We ran DFT (r2SCAN) on Sc4AlSnN [Cmcm] and found that its D(EF) with spin-orbit interaction is 0.08 per eV per atom.
When BaCuBiAs [P4/nmm] is calculated with r2SCAN+rVV10, the D(EF) with spin-orbit interaction is 0.48 per eV per atom.
We ran DFT (r2SCAN) on LaAu2GaGe [P4/nmm] and found that its D(EF) with spin-orbit interaction is 0.34 per eV per atom.
We ran r2SCAN+rVV10 on Co5PdTe12 [C2/m] and found that its D(EF) with spin-orbit interaction is 0.44 per eV per atom.
When La4RhPtBr2 [P2/m] is calculated with r2SCAN+rVV10, the D(EF) with spin-orbit interaction is 0.69 per eV per atom.
We ran DFT (r2SCAN) on thorium heptaphosphide [P212121] and found that its D(EF) with spin-orbit interaction is 0.11 per eV per atom.
When Mn2RuPt9 [P4/mmm] is calculated with DFT (r2SCAN), the D(EF) with spin-orbit interaction is 0.71 per eV per atom and the cohesive energy Ec including the spin-orbit interaction is 5.22 eV/atom.
We ran DFT (r2SCAN) on ScMg2Au2 [Pmmn] and found that its D(EF) with spin-orbit interaction is 0.68 per eV per atom.
We ran DFT (r2SCAN) on Rh5Pt12Ag [C2/m] and found that its D(EF) with spin-orbit interaction is 1.26 per eV per atom.
We ran DFT (r2SCAN) on La2Os2Ge2C [C2/m] and found that its D(EF) with spin-orbit interaction is 0.46 per eV per atom.
When Mg16HfAl12 [R3m] is calculated with DFT (r2SCAN), the D(EF) with spin-orbit interaction is 0.37 per eV per atom and the cohesive energy Ec including the spin-orbit interaction is 2.67 eV/atom.
When BaMg5Sn2 [Immm] is calculated with DFT (r2SCAN), the D(EF) with spin-orbit interaction is 0.23 per eV per atom.
We ran DFT (r2SCAN) on Ba2IrPtGe [P4/nmm] and found that its D(EF) with spin-orbit interaction is 0.30 per eV per atom.
When La6Ni2Au [Immm] is calculated with DFT (r2SCAN), the D(EF) with spin-orbit interaction is 0.84 per eV per atom.
We ran r2SCAN+rVV10 on GaSn2Bi [P4/mmm] and found that its D(EF) with spin-orbit interaction is 0.38 per eV per atom.
We ran DFT (r2SCAN) on La2Ir3ZnSn4 [P-4m2] and found that its D(EF) with spin-orbit interaction is 0.60 per eV per atom.